First-principles data

According to GGA-PBEsol, the band of the symmetric C-H stretch of CH3 bonded to C (mixed with the antisymmetric C-H stretch of CH3 bonded to N; one mode per cell) at the reacting site after the step O-H* + (O)2Hf(NEtMe)2* → (O)3Hf(NEtMe)* + HNEtMe (earlier: Hf(NEtMe)4 binds at O-H and loses NEtMe as HNEtMe, then the grafted group loses NEtMe as HNEtMe to another O-H) on OH-terminated amorphous SiO2 (4.1 OH nm⁻²) (computational cell 1.5 nm² in area) (remark: one small patch, and a learned potential made the glass; the product may have lower forms) has a mean length of the bonds involved in the stretch of 1.103 Å.

At the r2SCAN+rVV10 level, the band of the Si-H stretch of SiH bonded to three Si (the higher in wavenumber of 2 such; 2 modes per cell) at the reacting site after the step Si-H* + Mo(NtBu)2(NMe2)2 → Si-Mo(NtBu)2(NMe2)* + HNMe2 on dimerized Si(100) slab (2×1 reconstruction, one terminal H per dimer atom) (computational cell 1.2 nm² in area) (remark: the product may have lower forms) shows a mean length of the bonds involved in the stretch of 1.489 Å and a Cartesian force constant of the bonded pair projected onto the bond axis of 16.3 eV/Å².

According to rev-vdW-DF2, the band of the antisymmetric Hf-N stretch of N bonded to two C and Hf (mixed with the rock of CH3 bonded to N; one mode per cell) at the reacting site after the step N-H* + Hf(NMe2)4 → N-Hf(NMe2)3* + HNMe2 on β-Si3N4(10-10) covered with NH2 (4.5 nm⁻²) and NH (4.5 nm⁻²) (computational cell 1.3 nm² in area) (remark: the product may have lower forms) has a mean length of the bonds involved in the stretch of 2.088 Å.